First-principles data

- a-InGaZnO4 at a low density of 4.75 g/cm³, O atom (bonded to 1 In and 2 Ga; 3.58 Å from the defect) at interstitial H (charge +1; as a hydroxyl; nearest metals Zn at 2.4 Å, Ga at 2.5 Å, Ga at 2.6 Å, In at 2.8 Å and In at 3.0 Å): HSE06 on r2SCAN geometries (remark: such values missed their lab check; a learned potential made the glass; includes a lasting rearrangement of the glass) C_Q(¹⁷O) -5.96 MHz